Calculated properties

* low-density amorphous InGaZnO₄ (5.53 g/cm³), O atom (neighbours Ga at 1.87 Å (which has 5 O), Ga at 1.90 Å (5 O), Zn at 1.93 Å (4 O)), pristine structure from quench run 7, 1 eV line broadening, absolute energy scale set by the measured peak of ZnO: r2SCAN with a full core hole (remark: not checked against measurements; a learned potential made the glass) O K-edge absorption cross section at the 1st of 2 peaks 1.26 Mb, O K-edge absorption cross section at the 2nd of 2 peaks 0.77 Mb